First-principles data

Mo3Se4Te2 (P3m1) by r2SCAN+rVV10 shifted to the HSE06 gap → refractive index extrapolated to infinite wavelength 3.71, high-frequency dielectric constant 13.8, index of refraction at 589 nm 4.27, static electronic birefringence 0.853, birefringence at a wavelength of 589 nm 0.998, direct absorption edge (α = 1 μm⁻¹) 1.50 eV
C12H20F2GeN2O2 (C2/c) by r2SCAN+rVV10 shifted to the HSE06 gap → refractive index extrapolated to infinite wavelength 1.63, high-frequency dielectric constant 2.66, index of refraction at 589 nm 1.65, static electronic birefringence 0.121, birefringence at a wavelength of 589 nm 0.132, Abbe value 55
cubic double perovskite strontium nickel tungstate by r2SCAN+U shifted to the HSE06 gap → refractive index extrapolated to infinite wavelength 2.13, high-frequency dielectric constant 4.55, index of refraction at 589 nm 2.20, Abbe value 24, direct absorption edge (α = 1 μm⁻¹) 4.56 eV, calculated onset energy in excess of the band gap Eg 0.05 eV
B2F8InNa (P-3) by r2SCAN shifted to the HSE06 gap → refractive index extrapolated to infinite wavelength 1.45, high-frequency dielectric constant 2.12, index of refraction at 589 nm 1.47, static electronic birefringence 0.001, birefringence at a wavelength of 589 nm 0.000, Abbe value 35